Simulation summary

TaN [P-6m2], substitutional Fe on the Ta site by DFT (r2SCAN) (remark: not checked against measurements) => solution energy of Fe relative to bulk Fe and bulk Ta 2.74 eV
W [Pm-3n], Cl in an interstitial position, lowest-energy site, Cl coordinated by 5 W, Cl from HCl with H2 released by DFT (r2SCAN) (remark: not checked against measurements) => dissolution energy neglecting zero-point vibrations 7.31 eV, ZPE-corrected solution energy 7.35 eV
Mo3Si [Pm-3n], substitutional Co on the Mo site, element-rich limits at μi = μi(pure element) or where a vacancy formation energy reaches zero, other compounds neglected by DFT (r2SCAN) (remark: not checked against measurements) => defect formation energy of dissolved Co, Mo-rich chemical potentials, bulk Co reference 1.29 eV, defect formation energy of dissolved Co, Si-rich chemical potentials, bulk Co reference 0.85 eV
Hf interstitial in a-Ru70Ta30, initial guess: largest voids, structure relaxed, mean across sites by DFT (r2SCAN) (remark: not checked against measurements; a learned potential made the glass) => solution energy with bulk hafnium as the reference state -0.64 eV, E_sol at the saddle point of the easiest hop, referenced to bulk Hf 1.49 eV
an extra Ag atom in hydrogenated amorphous carbon (a-C:H) with 36% H, charge +1, Fermi level at mid-gap, mean over cells' lowest sites by HSE06 on r2SCAN geometries (remark: not checked against measurements; the glass is a bond-switching model) => solution energy with a gas-phase Ag atom as reference -0.03 eV
ScAl [Pm-3m], substitutional Ti on the Sc site, element-rich limits at μi = μi(pure element) or where a vacancy formation energy reaches zero, other compounds neglected by RPBE on r2SCAN geometries (remark: not checked against measurements) => defect formation energy of dissolved Ti, Sc-rich chemical potentials, bulk Ti reference 0.54 eV, defect formation energy of dissolved Ti, Al-rich chemical potentials, bulk Ti reference -0.32 eV
ZrB2 [P6/mmm], substitutional Na on the Zr site, element-rich limits at μi = μi(pure element) or where a vacancy formation energy reaches zero, other compounds neglected by optB86b-vdW on r2SCAN geometries (remark: not checked against measurements; may not be converged with the cell's size) => defect formation energy of dissolved Na, Zr-rich chemical potentials, bulk Na reference 4.29 eV, defect formation energy of dissolved Na, B-rich chemical potentials, bulk Na reference 1.13 eV
Ti2N [P42/mnm], Cr on Ti's site by optB86b-vdW on r2SCAN geometries (remark: not checked against measurements) => solution energy of Cr relative to bulk Cr and bulk Ti 1.54 eV
ZrN [Fm-3m], Br at a vacancy trap on the N sublattice, Br coordinated by 6 Zr and 12 N, vacancy formation energy included, Br referenced to Br2 gas and removed N to elemental N by RPBE on rescaled r2SCAN geometries (remark: not checked against measurements) => dissolution energy neglecting zero-point vibrations 6.02 eV, energy of solution corrected for zero-point vibrations using r2SCAN frequencies 6.06 eV
Sb atom inserted into amorphous SiBCN containing 8% H, for q = 0, averaged over cells with only the lowest-energy site of each counted by DD-PBE0 on r2SCAN geometries (remark: not checked against measurements; the glass is a bond-switching model; the guest binds to a flaw of the glass in some cells; the glass settled further in some cells; an electronic state is unsure) => solution energy with a gas-phase Sb atom as reference -1.27 eV
TaC [Fm-3m], K on Ta's site by optB86b-vdW on r2SCAN geometries (remark: not checked against measurements) => solution energy of K relative to bulk K and bulk Ta 6.48 eV
an extra Al atom in amorphous GeSe, charge +3, Fermi level at mid-gap, mean over cells' lowest sites by PBEsol on r2SCAN geometries (remark: not checked against measurements; a learned potential made the glass) => solution energy with bulk aluminum as the reference state -0.19 eV, solution energy with a gas-phase Al atom as reference -4.00 eV
an extra Y atom in amorphous Mo2C, relaxed from the largest voids, mean over sites by DFT (r2SCAN) (remark: not checked against measurements; a learned potential made the glass) => solution energy with bulk yttrium as the reference state 0.83 eV
Pd2Si [P-62m], substitutional Mn on the Pd site, lowest of the nonequivalent sites, elemental-reference or zero-vacancy-energy bounds for the rich limits, equilibrium with other compounds disregarded by RPBE on r2SCAN geometries (remark: not checked against measurements) => defect formation energy of dissolved Mn, Pd-rich chemical potentials, bulk Mn reference 0.71 eV, defect formation energy of dissolved Mn, Si-rich chemical potentials, bulk Mn reference -0.29 eV
Ni2Si [Pnma], Cd in an interstitial position by optB86b-vdW on r2SCAN geometries (remark: not checked against measurements; the whole cell distorts, so it may depend on the cell's size; it pushes an atom of Ni off its site) => E_sol(Cd) vs. bulk Cd 4.96 eV
ZrC [Fm-3m], Ni on C's site, rich limits set by the pure elements or spontaneous vacancies, ignoring other compounds by DFT (r2SCAN) (remark: not checked against measurements) => defect formation energy of dissolved Ni, Zr-rich chemical potentials, bulk Ni reference 2.07 eV, defect formation energy of dissolved Ni, C-rich chemical potentials, bulk Ni reference 3.22 eV
Ir [Fm-3m], substitutional Y impurity by DFT (r2SCAN) (remark: not checked against measurements) => E_sol(Y) vs. bulk Y -0.68 eV
Os [P63/mmc], substitutional Ir impurity by DFT (r2SCAN) (remark: not checked against measurements) => E_sol(Ir) vs. bulk Ir -0.03 eV
TiTaN2 [I41/amd], substitutional Si on the Ti site, ordered phase of the alloy by PBEsol on r2SCAN geometries (remark: not checked against measurements) => solution energy of Si relative to bulk Si and bulk Ti 3.45 eV
NiAl [Pm-3m], substitutional Cr on the Ni site, element-rich limits at μi = μi(pure element) or where a vacancy formation energy reaches zero, other compounds neglected by optB86b-vdW on r2SCAN geometries (remark: not checked against measurements) => defect formation energy of dissolved Cr, Ni-rich chemical potentials, bulk Cr reference 1.83 eV, defect formation energy of dissolved Cr, Al-rich chemical potentials, bulk Cr reference 0.77 eV
TiN [Fm-3m], V on Ti's site by RPBE on r2SCAN geometries (remark: not checked against measurements) => solution energy of V relative to bulk V and bulk Ti 1.40 eV
Zr [P63/mmc], interstitial C, most stable site, C next to 6 Zr, C taken from CH4 with release of H2 by PBEsol on rescaled r2SCAN geometries (remark: the same calculation in r2SCAN missed its lab check on heats of solution) => dissolution energy neglecting zero-point vibrations -0.40 eV, energy of solution corrected for zero-point vibrations using r2SCAN frequencies -0.95 eV
TiSi2 [Cmcm], substitutional Zn on the Si site, lowest of the nonequivalent sites, elemental-reference or zero-vacancy-energy bounds for the rich limits, equilibrium with other compounds disregarded by PBEsol on r2SCAN geometries (remark: not checked against measurements) => defect formation energy of dissolved Zn, Ti-rich chemical potentials, bulk Zn reference -0.76 eV, defect formation energy of dissolved Zn, Si-rich chemical potentials, bulk Zn reference 0.25 eV
NbB2 [P6/mmm], substitutional Mn on the Nb site by optB86b-vdW on r2SCAN geometries (remark: not checked against measurements) => solution energy of Mn relative to bulk Mn and bulk Nb 1.50 eV
an extra Ta atom in amorphous Si3N4, charge +1, Fermi level at mid-gap, mean over cells' lowest sites by DD-PBE0 on r2SCAN geometries (remark: not checked against measurements; a learned potential made the glass; the guest binds to a flaw of the glass in some cells) => solution energy with a gas-phase Ta atom as reference -6.39 eV
TaB2 [P6/mmm], Cl trapped at a vacancy of Ta, Cl next to 10 B and 2 Ta, including the vacancy's formation, Cl taken from HCl with release of H2, removed Ta referred to the pure element by DFT (r2SCAN) (remark: not checked against measurements; the real crystal is probably full of vacancies, unlike this ideal one) => dissolution energy neglecting zero-point vibrations 7.88 eV, ZPE-corrected solution energy 7.88 eV
NbAl3 [I4/mmm], substitutional Mg on the Al site, lowest of the nonequivalent sites, elemental-reference or zero-vacancy-energy bounds for the rich limits, equilibrium with other compounds disregarded by PBEsol on r2SCAN geometries (remark: not checked against measurements) => defect formation energy of dissolved Mg, Nb-rich chemical potentials, bulk Mg reference 0.30 eV, defect formation energy of dissolved Mg, Al-rich chemical potentials, bulk Mg reference 0.87 eV
WC [P-6m2], Pt on C's site by RPBE on r2SCAN geometries (remark: not checked against measurements) => Pt impurity formation energy, referenced to bulk Pt and diamond 7.93 eV
RhSi [Pnma], substitutional Zr on the Rh site by RPBE on r2SCAN geometries (remark: not checked against measurements; may not be converged with the cell's size) => solution energy of Zr relative to bulk Zr and bulk Rh 1.54 eV
CoSi2 [Fm-3m], substitutional Hf on the Co site, element-rich limits at μi = μi(pure element) or where a vacancy formation energy reaches zero, other compounds neglected by optB86b-vdW on r2SCAN geometries (remark: not checked against measurements) => defect formation energy of dissolved Hf, Co-rich chemical potentials, bulk Hf reference 3.01 eV, defect formation energy of dissolved Hf, Si-rich chemical potentials, bulk Hf reference 1.66 eV
Al [Fm-3m], I in an interstitial position, lowest-energy site, kick-out configuration with I on the Al site, I coordinated by 13 Al, host Al displaced from lattice sites, I from HI releasing H2 by PBEsol on rescaled r2SCAN geometries (remark: not checked against measurements; the small cell strains the interstitial, raising its energy) => dissolution energy neglecting zero-point vibrations 5.30 eV, energy of solution corrected for zero-point vibrations using r2SCAN frequencies 5.31 eV
Rh interstitial in a-GeO2, for q = 0, averaged over cells with only the lowest-energy site of each counted by PBEsol on r2SCAN geometries (remark: not checked against measurements; a learned potential made the glass) => solution energy with bulk rhodium as the reference state 2.55 eV, solution energy with a gas-phase Rh atom as reference -4.12 eV